First-principles data

GGA-PBEsol predicts that tetragonal SrMnP [P4/nmm, No. 129] has a lattice constant a of 3.745 Å, a lattice constant c of 9.189 Å, a density of 4.471 g/cm³, a mean distance to the nearest neighbour of 2.529 Å, a shortest distance from Sr to its first shell of neighbours of 3.043 Å and a longest distance from Sr to its first shell of neighbours of 3.356 Å. LDA gives rhombohedral Hf3In2 [R-3m, No. 166] (at 1 GPa) a volume of 20 Å³ per atom. GGA-PBEsol gives rhombohedral PbCrF6 [R-3, No. 148] (remark: doubtful) a largest spin moment on one atom of 1.621 μB. r²SCAN predicts that Y3ScO6 [R3] (+1.6% uniaxial strain along [0001], other dimensions held) (remark: doubtful) has a hole mass (harmonic mean over directions) of 2.524 m_e. GGA-PBEsol gives D019 Fe3Ga (-2% uniaxial strain along [0001]) a mean transverse strain of 0.465 %. WC predicts that hexagonal MgLu2B6 [P6_3/mmc, No. 194] (remark: doubtful: it includes the strain energy of another functional's geometry) has an energy relative to the P6/mmm order with 67% unlike pairs of 20.53 meV/atom. When unstrained NbGe2 (CrSi2 type, P6222) is measured, the band gap is 0 eV (metallic, no gap). LDA predicts that tetragonal NbGe2 [I4/mmm, No. 139] (-1.5% biaxial strain in the (001) plane) has a calculated band gap of 0.0 eV. When unstrained Ni3Co (Fm-3m) is measured, the ordered moment is 1.9 μB (for Co, neutron diffraction). HSE06 gives Ni3Co [P63/mmc] (-2.4% biaxial strain in the (0001) plane) a density of states within about 0.2 eV of the Fermi level of 0.376 states/eV per atom, a spin polarisation near the Fermi level of -52.03 % and a largest spin moment on one atom of 2.306 μB. r²SCAN gives tetragonal TaV2Ge2 [P4/mbm, No. 127] (-1% uniaxial strain along [100]) a density of states within about 0.2 eV of the Fermi level of 0.673 states/eV per atom, an energy relative to the unstrained cell of -2.127 meV/atom and a uniaxial stress, positive in tension of 0.593 GPa. GGA-PBEsol predicts that hexagonal MnPtFe6 [P-6m2, No. 187] (remark: doubtful) has a transverse speed of sound in a polycrystal of 3.714 km/s and an elastic Debye temperature of 554.5 K. HSE06+D3(BJ) gives monoclinic InGeS3 [C2/m, No. 12] (at 0.5 GPa) a calculated band gap of 1.5 eV. revPBE0 gives rhombohedral GaAl4P2As3 [R3m, No. 160] (+5.4% shear strain between [11-20] and [0001]) a calculated smallest direct gap of 3.134 eV. HSE06 gives cubic Cu3IrGa8 [Pm-3m, No. 221] a calculated band gap of 0.0 eV. rMGGAC predicts that tetragonal MnCdS2 [P-4m2, No. 115] (remark: not the ground state) has a largest spin moment on one atom of 4.500 μB. r2SCAN+D4 predicts that orthorhombic Ga3PAs2 [Immm, No. 71] has a calculated band gap of 0.0 eV. GGA-PBEsol gives CoAgAl2 [Fm-3m] (at 5 GPa) a calculated band gap of 0.0 eV. HSEsol predicts that Hg3Ga2O6 [R-3c] has a calculated smallest direct gap of 3.213 eV. GGA-PBEsol gives monoclinic LaScO3 [P2/c, No. 13] a formation energy of -3.4 eV per atom. r2SCAN+D3(BJ) gives triclinic C20H20F6O4PS12 [P-1, No. 2] (at 1 GPa) a change in volume of -5.878 %. LDA predicts that orthorhombic TiW2Al6 [C222, No. 21] (at 12 GPa) has a density of states within about 0.2 eV of the Fermi level of 0.782 states/eV per atom. GGA-PBEsol gives monoclinic MoSn3S6Se2 [C2/m, No. 12] a formation energy of -0.4 eV per atom. mTASK predicts that rhombohedral MgCr3VTe8 [R3m, No. 160] has a density of states within about 0.4 eV of the Fermi level of 0.324 states/eV per atom, a spin polarisation near the Fermi level of 46.96 % and a largest spin moment on one atom of 3.666 μB. HSE06 predicts that Na2LaSbTe3S [Pm] has a calculated smallest direct gap of 2.023 eV and a hole mass (harmonic mean over directions) of 0.457 m_e. PBEsol+DMFT gives orthorhombic Rb2MnBr4 [Fmmm, No. 69] (-2% uniaxial strain along [001]) a calculated band gap of 3.9 eV.